Calculated properties

When vacancy-ordered double perovskite Cs₂TeCl₆ (Fm3̄m) is calculated with the Bethe-Salpeter equation (on r2SCAN's bands), the binding energy of the lowest singlet exciton by the Bethe-Salpeter equation is 0.844 eV, the height of the first bright exciton above the lowest singlet is 0.000 meV, the total oscillator strength of the first bright exciton is 1.40 per nm³ and the height of the lowest singlet exciton above the lowest triplet is 1052.7 meV.
When trigonal TiPdBa₂O₆ (P3m1) is calculated with the Bethe-Salpeter equation (on r2SCAN's bands), the binding energy of the lowest singlet exciton by the Bethe-Salpeter equation is 1.407 eV, the height of the first bright exciton above the lowest singlet is 993 meV, the total oscillator strength of the first bright exciton is 1.63 per nm³, the best-polarised oscillator strength of the first bright exciton is 4.9 per nm³ and the height of the lowest singlet exciton above the lowest triplet is 334.2 meV.
We ran the Bethe-Salpeter equation (on r2SCAN's bands) on rhombohedral ZrSnB₂O₆ (R3̄) (gap: G0W0) and found that its binding energy of the lowest singlet exciton by the Bethe-Salpeter equation is 0.630 eV, its height of the first bright exciton above the lowest singlet is 0.000 meV, its total oscillator strength of the first bright exciton is 3.45 per nm³, its best-polarised oscillator strength of the first bright exciton is 5.2 per nm³ and its height of the lowest singlet exciton above the lowest triplet is 409.1 meV.
We ran the Bethe-Salpeter equation (on r2SCAN's bands) on ZnC2H6 (Pnnm) and found that its binding energy of the lowest singlet exciton by the Bethe-Salpeter equation is 1.589 eV, its height of the first bright exciton above the lowest singlet is 413 meV, its separation of the lowest singlet from the first that isn't dark is 413 meV, its total oscillator strength of the first bright exciton is 5.48 per nm³, its best-polarised oscillator strength of the first bright exciton is 16.4 per nm³ and its height of the lowest singlet exciton above the lowest triplet is 225.2 meV.